Q: What does scalar-relativistic PBE0 give for an isolated pair of neutral Tc and La atoms (lowest electronic state found, head-on collision, by centre-of-mass energy) (remark: not checked against measurements)?
A: The distance of closest approach (at 1000 eV) is 0.713 Å and the distance of closest approach (at 3000 eV) is 0.516 Å.